{"formula": "tetragonal Sc2Au2Sn", "sg": "P4/mbm", "xc": "r²SCAN", "heat of formation [eV per atom]": -0.8}
{"formula": "minrecordite (CaZn(CO3)2)", "xc": "r²SCAN", "heat of formation [eV per atom]": -2.0}
{"formula": "orthorhombic GaNb3O9", "sg": "Pmc21", "xc": "r²SCAN", "heat of formation [eV per atom]": -2.6}
{"formula": "monoclinic GeSb3Te6", "sg": "P21/m", "xc": "r²SCAN+rVV10", "heat of formation [eV per atom]": -0.1}